DFT results

tetragonal DyZrSb (I4/mmm) / r2SCAN+rVV10 / EFG V$_{zz}$ (Zr): 1.10 ×10²¹ V/m² / η of the EFG at Zr: 0.76 / Zr quadrupolar coupling constant C$_{Q}$ (absolute value): 4.67 MHz / highest zero-field quadrupole resonance frequency of the Zr nuclei: 1.28 MHz / EFG V$_{zz}$ (Sb): 2.23 ×10²¹ V/m² / η of the EFG at Sb: 0.03
triclinic Ni$_{3}$OF$_{5}$ (P1) / HSE06 hybrid DFT / theoretical smallest valence-to-conduction band separation at the same k-point: 2.91 eV
tetragonal Pt$_{4}$GaSi (P4/mmm) / r2SCAN meta-GGA / electronic density of states at the Fermi level N(E$_{F}$): 0.14 per eV per atom
tetragonal BaHfOS$_{2}$ (P4/mmm) / HSE06 hybrid DFT / theoretical energy band gap: 2.0 eV